Computed values

According to r2SCAN, the (100) surface of La11Al12O35 (space group Amm2) has a surface formation energy of 1.38 J/m^2.

At the r2SCAN level, the (111) surface plane of CuZn$_{3}$Zr$_{4}$N$_{8}$ (space group Cm) shows a surface formation energy of 1.33 J/m^2.

At the r2SCAN level, the (201) surface plane of Sc$_{2}$HfNbC$_{2}$N$_{2}$ (space group Cmmm) shows a surface formation energy of 1.56 J/m^2.

At the r2SCAN level, the (01$\bar{1}$5) surface plane of AcSi$_{3}$ (space group R$\bar{3}$m) shows a surface formation energy of 0.45 J/m^2.

At the r2SCAN level, the (0001) surface plane of Ac$_{4}$Ti$_{3}$O$_{12}$ (space group R$\bar{3}$) shows a surface formation energy of 0.92 J/m^2.

According to r2SCAN, the (311) surface plane of ScCuAl$_{2}$ (space group Fm$\bar{3}$m) has a surface formation energy of 0.74 J/m^2.

According to r2SCAN, the (100) surface plane of WPN (space group Pnma) has a surface formation energy of 1.56 J/m^2.

According to r2SCAN, the (102) surface plane of Ti$_{2}$CuAuSi$_{2}$ (space group Pmc2$_{1}$) has a surface formation energy of 1.46 J/m^2.

According to r2SCAN, the (10$\bar{1}$3) surface plane of Pt$_{8}$Zn (space group P$\bar{3}$m1) has a surface formation energy of 1.79 J/m^2.

According to r2SCAN, the (201) surface of NaPd2Pt6Si6 (space group Cmm2) has a surface formation energy of 1.22 J/m^2.

At the r2SCAN+rVV10 level, the (211) surface plane of calcium hexaboride (space group Pm$\bar{3}$m) shows a surface formation energy of 2.54 J/m^2.

According to r2SCAN, the (010) surface plane of tristrontium magnesium disilicate (space group C2/c) has a surface formation energy of 1.18 J/m^2.